{"formula": "iridium", "sg": "Fm-3m", "case": "P randomly substituted for Ir, 12.0 defects per 100 lattice sites", "xc": "DFT (PBEsol)", "remark": "many defects may have changed form on relaxing; not fully relaxed", "smallest nearest-neighbour separation between phosphorus atoms [Å]": 2.81, "d_min(P–Ir) [Å]": 2.21, "smallest nearest-neighbour separation between iridium atoms [Å]": 2.55}
{"formula": "nickel disilicide", "sg": "Fm-3m", "case": "P randomly substituted for Si, c = 5.8/100 per lattice site, or 9% relative to Si sites only", "xc": "DFT (PBEsol)", "smallest nearest-neighbour separation between phosphorus atoms [Å]": 2.75, "d_min(P–Ni) [Å]": 2.31, "d_min(P–Si) [Å]": 2.62, "smallest nearest-neighbour separation between nickel atoms [Å]": 3.76, "d_min(Ni–Si) [Å]": 2.31, "smallest nearest-neighbour separation between silicon atoms [Å]": 2.64}
{"formula": "tungsten silicide", "sg": "I4/mmm", "case": "P randomly substituted for Si, c = 5.8/100 per lattice site, or 9% relative to Si sites only", "xc": "DFT (PBEsol)", "smallest nearest-neighbour separation between phosphorus atoms [Å]": 2.65, "d_min(P–W) [Å]": 2.54, "d_min(P–Si) [Å]": 2.58, "smallest nearest-neighbour separation between tungsten atoms [Å]": 3.13, "d_min(W–Si) [Å]": 2.56, "smallest nearest-neighbour separation between silicon atoms [Å]": 2.57}
{"formula": "wolfram", "sg": "Im-3m", "case": "P randomly substituted for W, 12.0 defects per 100 lattice sites", "xc": "DFT (PBEsol)", "smallest nearest-neighbour separation between phosphorus atoms [Å]": 2.69, "d_min(P–W) [Å]": 2.38, "smallest nearest-neighbour separation between tungsten atoms [Å]": 2.56}